First-principles data

cubic Ca6 S8 Ti1 in Fm-3m, no. 225 was studied in HSE06, where its volume equals 23.7 Å³/atom. tetragonal As1 Br2 Ca1 Cl1 Pb2 in P4/mmm, no. 123 was studied in PET-OMAD-S (machine-learned potential), where its volume equals 30.5 Å³/atom. Within vdW-DF3-opt2, rhombohedral Cd1 Mg1 Pd3 Si1 in R3m, no. 160 (+1.6% axial strain in the [1-100] direction) is found to have a volume of 16.4 Å³/atom. orthorhombic Al1 As1 Ga1 In1 P2 in C222$_1$, no. 20 was studied in PBEsol, where its volume equals 22.6 Å³/atom. triclinic Ga1 S1 Sb1 Se3 in P1, no. 1 was studied in PBEsol, where its volume equals 27.2 Å³/atom. monoclinic Mg1 Pb3 Sn2 Te6 in C2/m, no. 12 (pressurized to 4 GPa) was studied in r2SCAN, where its volume equals 30.2 Å³/atom. tetragonal K2 Rb2 S1 Se1 in P4mm, no. 99 was studied in r2SCAN, where its volume equals 36.2 Å³/atom. Within r2SCAN, rhombohedral N2 Sc3 in R-3m, no. 166 is found to have a volume of 14.3 Å³/atom.